r2SCAN-D4/SMD//B3LYP-D4 with 12 explicit outer waters predicts that the conversion of aqueous [Cu(H2O)6]²⁺ to [Cu(H2NSO3)(H2O)5]⁺ by uptake of H2NSO3⁻ and loss of H2O (ligand, in any protonation state: sulfamate) (remark: the same calculation in ωB97M-V/SMD missed its lab check; the method's mean absolute error on like measurements is 1.9 log units) has a log stability constant (log₁₀ K) at 25 °C of 2.8.
r2SCAN + T-matrix and Boltzmann transport predicts that the O_i defect in hexagonal GaN (charge -2, no free-carrier scattering, 1e20 defects/cm³) (remark: this method missed its lab check on dopants that give free carriers; the defect's scattering is probably a little low) has an average phonon-defect scattering rate at 1 THz due to force-constant changes only of 0.26 ns⁻¹, an average phonon-defect scattering rate at 1.5 THz due to force-constant changes only of 1.4 ns⁻¹, an average phonon-defect scattering rate at 2 THz due to force-constant changes only of 4.9 ns⁻¹, an average phonon-defect scattering rate at 3 THz due to force-constant changes only of 43 ns⁻¹, an average phonon-defect scattering rate at 4 THz due to force-constant changes only of 89 ns⁻¹ and an average phonon-defect scattering rate at 6 THz due to force-constant changes only of 76 ns⁻¹.
DFT-r2SCAN predicts that interstitial oxygen in amorphous indium gallium oxide (In:Ga = 2:1) (at a site where it rests at charge 0 as a peroxide ion, with O bonded to In at 2.12 Å, In at 2.19 Å, and O bonded to In at 2.22 Å, In at 2.25 Å, In at 2.35 Å) (remark: a learned potential made the glass; not checked against measurements, and a related check on crystals missed; the RPA puts such levels lower in energy; one site in one model) has a (0/2−) thermodynamic transition level below the conduction band edge of 0.64 eV.
PBEsol on r2SCAN geometries predicts that Rh substituting for Ti at the unstable stacking fault for 1/3[-12-10] slip on (10-10) in Ti in P6_3/mmc (remark: not checked against measurements) has an E_seg at the site nearest the fault plane, negative for binding of -0.237 eV and a minimum segregation energy among sites near the fault, negative if attractive of -0.410 eV.
ωB97M-V//r2SCAN+rVV10 gives PH3/a-SiO2 (4.1 F nm⁻²) (coverage 0.69 per nm², intact) (remark: not checked against measurements; one small patch, and a learned potential made the glass; the surface is metastable, as it has a lower form) an adsorption energy (negative if bound) of -0.31 eV.
r2SCAN+rVV10 gives one He atom in organosilicate glass (SiCOH) with CH3/Si = 2/3 (Si27C18O45H54 model) (at one cell's bottleneck, centred 2.15 Å from the nearest atom of the undisturbed glass, closest contact He to H 2.47 Å) (remark: the glass is a bond-switching model; the gas only turns or shifts at the saddle; a lower path may be missing) a hop length of 0.1 angstrom, a maximum displacement of any glass atom between the initial and final states of the hop of 1.8 angstrom, an energy barrier for that single jump from its higher-energy side at coarser settings of 0.06 eV and a barrier height of that single hop above the lower of its two minima, at coarser numerical settings of 0.06 eV.
r2SCAN+rVV10 gives polar orthorhombic (Pca21) Hf0.5Zr0.5O2 with Sr on 3.12% of the cation sites and compensating vacancies on 1.56% of the O sites ((001) film at +2% biaxial strain, one quasi-random Zr16Hf15SrO63 cell, single domain, axis 1 the long one and 3 along the polarization as counted from fluorite) (remark: not checked against measurements) a stiffness tensor element c11 of 252 GPa, a stiffness tensor element c22 of 352 GPa, a stiffness tensor element c33 of 341 GPa, a stiffness tensor element c23 of 104 GPa, a stiffness tensor element c13 of 72 GPa and a stiffness tensor element c12 of 76 GPa.
RPBE//r2SCAN+rVV10 predicts that the reaction N-SiH3* + NH2 → N-SiH2* + NH3 (hydrogen abstraction by a radical; following N-H* + SiH3(NiPr2) → N-SiH3* + HNiPr2; the grafted Si is bonded to one NH of the surface) on β-Si3N4(0001) functionalized with 6.0 NH2 and 6.0 NH per square nanometer (1.50 nm² cell) (remark: not checked against measurements) has an activation energy from the adsorbed state of -0.02 eV, a transition-state energy relative to the separated reactants of 0.00 eV, a ΔE‡_rev (adsorbed products → TS) of 0.99 eV and an overall ΔE‡ including the desorption step (greatest rise from any state to any that follows it) of 0.02 eV.